r²SCAN with a full core hole run on a-GaZnO (Ga:Zn = 2:1), O atom (neighbours Ga at 1.88 Å (which has 5 O), Zn at 1.98 Å (6 O), Ga at 1.99 Å (5 O), Zn at 2.13 Å (5 O)), pristine, quenched model 3, 1 eV broadening, energies calibrated against the measured ZnO peak (remark: not checked against measurements; a learned potential made the glass) finished: cross section at the 1st of 3 maxima in the O K-edge NEXAFS spectrum = 1.17 Mb, peak absorption cross section at the oxygen K edge (2nd peak out of 3) = 1.02 Mb, O K-edge NEXAFS cross section at the 3rd of 3 maxima = 0.31 Mb
RPBE//rev-vdW-DF2 run on surface reaction CoCl₂(ads) → CoCl(ads) + Cl(ads) on Al/Co-terminated CoAl(110) with 17.6 Co adatoms per nm², in-plane cell area 0.91 nm² (remark: this method puts whole depositions too far uphill; may include the slab's own magnetism; it may split as it lands; an adsorbed state may be short-lived) finished: reaction energy with each species adsorbed separately = -0.12 eV
HSE06 ΔSCF on r²SCAN+rVV10 geometries run on GaAs(110) (clean surface), O atom (bonded to H and C, and to Ga of the surface) of intact adsorbed iPrOH, coverage 0.74 × 10¹⁴ cm⁻² (remark: its lab check passed, but had no case like this) finished: O 1s core-level binding energy (CLBE, from the surface's pre-adsorption vacuum level, aligned to one measured peak) = 538.23 eV
ωB97X-D3(BJ) run on gaseous CoCp(CO)(CNMe)⁺, doublet, cation of: carbonyl(cyclopentadienyl)(methyl isocyanide)cobalt finished: zero-point energy = 3.887 eV
RPBE//rev-vdW-DF2 run on reaction CoCp(CO)2(g) + 1/2 CH3OH(g) → Co(s) + CpH(g) + 1/2 HCHO(g) + 2 CO(g) (remark: this method missed its lab check, putting depositions too far uphill) finished: reaction energy without zero-point or thermal corrections = 2.02 eV, reaction free energy at 200 °C with each gas at 1 bar = 0.44 eV, reaction free energy at 300 °C with each gas at 1 bar = 0.15 eV, reaction free energy at 400 °C with each gas at 1 bar = -0.14 eV
rev-vdW-DF2 on r²SCAN+rVV10 geometries run on amorphous-phase GeSe₂, reaction Se-Se + CH3OH → Se-OCH3 + H-Se of one molecule with one Se-Se bond, typical single bond, r = 2.34 Å, attacked Se (1 Se, 1 Ge), leaving Se (1 Se, 1 Ge, 98° to the bond) (remark: the same calculation in r2SCAN+rVV10 missed its lab check on reaction energies; a learned potential made the glass; counted from a lower form of the glass) finished: ΔrE relative to the infinitely separated molecule and glass, negative if exoergic = 0.99 eV
r²SCAN+rVV10 run on ZrS2 (P-3m1), 1T polytype, in shear on (0001) along [-1100], other stresses relaxed (remark: this method missed its lab check; the indices depend on the axes' setting, which may be turned 180° about c from the usual one) finished: ideal shear strength τ_max (first peak of true stress vs. strain) = 0.89 GPa, theoretical strength as a fraction of the shear modulus (τth/μ) = 0.089
r²SCAN+rVV10 run on planar-constrained hexagonal h-GaN with 8.33% of the cations replaced by Mg and 8.33% by Hf, in-plane cell vectors of the wurtzite phase's (0001) plane scaled by 0% biaxial strain, one special quasi-random Ga₄₀Mg₄Hf₄N₄₈ cell (remark: not checked against measurements) finished: energy relative to the wurtzite film = 439.2 meV per formula unit
r2SCAN run on C-doped GaAlAs₂ (P-4m2, 1.4×10²¹ cm⁻³, 6.25% of As sites substituted), chemically ordered alloy, periodic neutral impurities, r2SCAN lattice of the undoped host, spin-orbit coupling neglected (remark: not checked against measurements) finished: carrier group velocity at the Fermi surface divided by that of the pristine host band, corrected for the array's zone folding = 0.97, spectral weight of the unfolded band at the Fermi surface = 91 %, contribution of carbon orbitals to the band on the Fermi surface (FS) = 2.0 %, host band weight on the substitution site before doping (at the Fermi surface) = 4.8 %
HSE06 run on zirconium(IV) silicate (I4₁/amd, no. 141), O-site N, net spin moment: 0 μB for charge +5, 1 μB for charge +4, metastable defect configuration for charge +4 (remark: it has rearranged away from the named sites; the same atoms are lower as another defect; an unsure charge correction) finished: configuration-coordinate difference ΔQ between the q = +5 and q = +4 equilibrium geometries = 9.57 amu^½ Å, maximum displacement of any atom between the q = +5 and q = +4 geometries = 1.31 Å
transition-state theory on r²SCAN+rVV10 run on a single Zn adatom at an A step (with a square microfacet) of Cu(111) (remark: this method missed its lab check on barriers; only a scale, as the barrier is under 3 kT) finished: on-terrace surface-diffusion hopping rate per path at 25 °C = 1.8e+11 s⁻¹, on-terrace surface-diffusion hopping rate per path at 100 °C = 2.8e+11 s⁻¹, on-terrace surface-diffusion hopping rate per path at 250 °C = 4.6e+11 s⁻¹, on-terrace surface-diffusion hopping rate per path at 400 °C = 6e+11 s⁻¹
r²SCAN+rVV10 run on NH₂/NH-terminated β-Si₃N₄(0001) (6.0 NH₂ nm⁻², 6.0 NH nm⁻²), loss peak (mostly the scissor of NH2 bonded to Si) in the infrared difference spectrum (after less before, reacting groups only, field normal to the surface, 20 cm-1 line width) of the step N-HfCl(NH2)2* + NH3 → N-Hf(NH2)3* + HCl (earlier: HfCl4 binds at N-H and loses Cl as HCl, then NH3 replaces the grafted group's Cl with NH2, releasing HCl (twice)), in-plane cell area of 1.5 nm² (remark: such values missed their lab check in r2SCAN+rVV10; the product may have lower forms) finished: band position (harmonic approximation) = 1602 cm^-1